Simulation summary

formula; case; functional; remark; result
amorphous SiO2 film surface with an areal OH density of 4.1/nm²; "reaction O-[C3H9Si]* + MoCp2H2 → O-MoH(C5H5)2* + [C3H9Si]H (MoCp2H2 = bis(cyclopentadienyl)dihydridomolybdenum) at a full inhibitor layer of (dimethylamino)trimethylsilane (bound by SiMe3(NMe2) + H* → SiC3H9* + C2H7N; 2.8 per nm²), 1.45 nm² periodic slab, gas held at 10 Pa"; transition-state theory on ωB97M-V//r2SCAN+rVV10; "not checked against measurements; a spectator ligand has slipped on or left its metal; one patch of a glass that a learned potential made; the slab has a lower form; with estimated vibrations"; "Arrhenius activation energy of the reaction from the adsorbed state at 250 °C 3.66 eV; log10 of the rate constant from the adsorbed state in s⁻¹ at 250 °C -22.5; log10 of the backward rate constant (s⁻¹) at 250 °C -5.3; lg of the reactive collision probability at the surface at 250 °C -33.7"
bare Ru(0001) surface; "reaction HfCp(NMe2)3 → C11H22HfN3* + H* (by C-H scission; HfCp(NMe2)3 = (cyclopentadienyl)tris(dimethylamido)hafnium) at a full inhibitor layer of iodoethane (bound by EtI → C2H4* + I* + ½ H2; 2.5 per nm²), 1.57 nm² periodic slab, gas held at 10 Pa"; transition-state theory on rev-vdW-DF2//r2SCAN+rVV10; "not checked against measurements; an unconfirmed saddle; with estimated vibrations"; "Arrhenius activation energy of the reaction from the adsorbed state at 250 °C 0.60 eV; log10 of the rate constant from the adsorbed state in s⁻¹ at 250 °C 2.6; lg of the reactive collision probability at the surface at 250 °C -10.4"